Computed values

r²SCAN predicts that Ag2Nb3AsS6 (#38) has a Fermi-level density of states of 0.58 per eV per atom.
r²SCAN gives V4AuGeN2 (P-6m2) a Fermi-level density of states of 0.46 per eV per atom.
r²SCAN gives Y3GaSi3 (Imm2) a Fermi-level density of states of 0.36 per eV per atom.
r²SCAN predicts that the La-Zr-Zn compound LaZr4Zn5 (#123) has a Fermi-level density of states of 0.47 per eV per atom.
r²SCAN gives Rb3CdF6 (rubidium cadmium fluoride) (#14) a Fermi-level density of states of 0.83 per eV per atom.
r²SCAN predicts that Y4AsP2S (#10) has a Fermi-level density of states of 0.20 per eV per atom.
r²SCAN predicts that VRhPt14 (P4/mmm) has a Fermi-level density of states of 1.30 per eV per atom.
r²SCAN predicts that the Y-Fe-Au compound Y6Fe2Au (#71) has a Fermi-level density of states of 0.85 per eV per atom.
r²SCAN predicts that Sc4SnSiC2 (P-6m2) has a Fermi-level density of states of 0.20 per eV per atom.
r²SCAN gives the Mg-Ti-Ru compound MgTi4Ru5 (#123) a Fermi-level density of states of 0.43 per eV per atom.
r²SCAN predicts that BaRu4As12 (Im-3) has a Fermi-level density of states of 0.25 per eV per atom.
r²SCAN predicts that the Pd-Cu-Al compound PdCu4Al2 (#139) has a Fermi-level density of states of 0.29 per eV per atom.
r²SCAN predicts that Co3Pt12Zn (P4/mmm) has a Fermi-level density of states of 0.81 per eV per atom.
r2SCAN+rVV10 predicts that Mn3CrS8 (manganese chromium sulfide) (#166) has a Fermi-level density of states of 0.24 per eV per atom.
r²SCAN gives the Ca-Ag-Al compound Ca2Ag12Al5 (#166) a Fermi-level density of states of 0.26 per eV per atom.
r²SCAN gives Zr6VTe2 (P-62m) a Fermi-level density of states of 0.45 per eV per atom.
r²SCAN gives Rh3B2 (Fdd2) a Fermi-level density of states of 0.47 per eV per atom.
r²SCAN predicts that MnFe2GaN (C2/m) has a Fermi-level density of states of 0.52 per eV per atom.
r²SCAN predicts that Hf6Os7Al16 (Fm-3m) has a Fermi-level density of states of 0.53 per eV per atom.
r²SCAN predicts that V3CS3 (#11) has a Fermi-level density of states of 0.24 per eV per atom.
r²SCAN gives LaNi2P2 (I4/mmm) a Fermi-level density of states of 0.61 per eV per atom.
r²SCAN gives TlCuPaS4 (thallium copper protactinium sulfide) (#11) a Fermi-level density of states of 0.12 per eV per atom.
r²SCAN predicts that the Ca-La-Mg-Sn compound CaLaMgSn (#216) has a Fermi-level density of states of 0.84 per eV per atom.
r²SCAN gives the Eu-Cu-In compound EuCuIn4 (#63) a Fermi-level density of states of 0.34 per eV per atom.
r²SCAN predicts that In8Se (indium selenide) (#139) has a Fermi-level density of states of 0.45 per eV per atom.
r²SCAN predicts that the La-Y-Cu compound LaY2Cu3 (#123) has a Fermi-level density of states of 0.67 per eV per atom.
r²SCAN predicts that ScNiCuGa (F-43m) has a Fermi-level density of states of 0.53 per eV per atom.
r²SCAN gives Mg5Pt4Ga (P4/mmm) a Fermi-level density of states of 0.32 per eV per atom.
r²SCAN predicts that the La-Co-Ir compound LaCoIr (#12) has a Fermi-level density of states of 0.47 per eV per atom.
r²SCAN predicts that the La-Fe-Ga compound LaFe3Ga2 (#191) has a Fermi-level density of states of 0.70 per eV per atom.
r²SCAN predicts that Ta3V3Ir2 (Pmm2) has a Fermi-level density of states of 0.47 per eV per atom.
r²SCAN gives the Nb-Zn compound NbZn (#123) a Fermi-level density of states of 0.43 per eV per atom.